Simulation summary

## Si(100)-(2×1), with one H on each dimer atom, etch step (*Si)SiF3 + HF(g) + NH3(g) → *SiH + NH3(g) + SiF4(g) (HF breaking the last Si-Si back bond, with NH3 as the proton's relay; once the site has reacted with 2 HF), 1.18 nm² cell
ωB97M-V//r2SCAN+rVV10 results
remark: r2SCAN+rVV10 missed its lab check on barriers; a higher saddle may lie on the way
E_a from an intermediate: 0.62 eV
transition-state energy relative to the separated reactants: -0.27 eV
reverse reaction barrier with the products still adsorbed: 1.72 eV
highest overall barrier between any state and a later state, with the desorption step counted: 0.64 eV

## methylated a-SiO2 (SiOCH model) with 2.8 Si-CH3 and 1.4 OH per nm², reaction O-H* + SiMe2(nOct)(NMe2) → O-SiMe2(nOct)* + HNMe2 (SiMe2(nOct)(NMe2) = (dimethylamino)dimethyl(octyl)silane), 2.90 nm² cell
HSE06-D3(BJ)//r2SCAN+rVV10 results
remark: r2SCAN+rVV10 missed its lab check on barriers; one patch of a glass that a learned potential made; the slab may have a lower form
reaction barrier from the adsorbed state: 0.70 eV
transition-state energy relative to the separated reactants: -0.50 eV